Within r2SCAN+U shifted to the HSE06 gap, CrWO4 in Pc is found to have a computed absorption edge offset above E_g of 0.33 eV, a direct absorption onset at α = 10 μm⁻¹ of 1.36 eV, a coefficient of direct absorption for 589 nm light of 6.5 per μm and a η_max of an ideal 0.5 μm thick solar cell (direct transitions only) of 18.8 %.

CdCoAsO5H in Pnma was studied in r2SCAN+U shifted to the HSE06 gap, where its computed absorption edge offset above E_g equals 1.41 eV, its direct absorption onset at α = 10 μm⁻¹ equals 4.98 eV, its coefficient of direct absorption for 589 nm light equals 0.00 per μm and its η_max of an ideal 0.5 μm thick solar cell (direct transitions only) equals 0.8 %.

Fe2PbKI8 in P1 was studied in r2SCAN+U+rVV10 shifted to the HSE06 gap, where its computed absorption edge offset above E_g equals 0.08 eV, its direct absorption onset at α = 10 μm⁻¹ equals 2.48 eV, its coefficient of direct absorption for 589 nm light equals 7.1 per μm and its η_max of an ideal 0.5 μm thick solar cell (direct transitions only) equals 24.4 %.

Within r2SCAN+rVV10 shifted to the HSE06 gap, NaAgCeCl6 in P-31c is found to have a computed absorption edge offset above E_g of 0.13 eV, a direct absorption onset at α = 10 μm⁻¹ of 2.29 eV, a coefficient of direct absorption for 589 nm light of 0.00 per μm and a η_max of an ideal 0.5 μm thick solar cell (direct transitions only) of 12.0 %.

C32H30O8S2 in P-1 was studied in r2SCAN+rVV10 shifted to the HSE06 gap, where its computed absorption edge offset above E_g equals 0.01 eV, its direct absorption onset at α = 10 μm⁻¹ equals 3.26 eV, its coefficient of direct absorption for 589 nm light equals 0.00 per μm and its η_max of an ideal 0.5 μm thick solar cell (direct transitions only) equals 23.4 %.

Within r2SCAN+rVV10 shifted to the HSE06 gap, GaSiSe3 in C2/m is found to have a computed absorption edge offset above E_g of 0.58 eV, a direct absorption onset at α = 10 μm⁻¹ of 3.03 eV, a coefficient of direct absorption for 589 nm light of 0.00 per μm and a η_max of an ideal 0.5 μm thick solar cell (direct transitions only) of 7.3 %.

Within r2SCAN shifted to the HSE06 gap, GaFeTb3S7 in P63 (remark: 4f levels left out) is found to have a computed absorption edge offset above E_g of 0.37 eV, a direct absorption onset at α = 10 μm⁻¹ of 3.59 eV, a coefficient of direct absorption for 589 nm light of 0.00 per μm and a η_max of an ideal 0.5 μm thick solar cell (direct transitions only) of 3.7 %.

VNbO4 in P21/c was studied in r2SCAN+U shifted to the HSE06 gap, where its computed absorption edge offset above E_g equals 0.05 eV, its direct absorption onset at α = 10 μm⁻¹ equals 2.76 eV, its coefficient of direct absorption for 589 nm light equals 0.00 per μm and its η_max of an ideal 0.5 μm thick solar cell (direct transitions only) equals 11.5 %.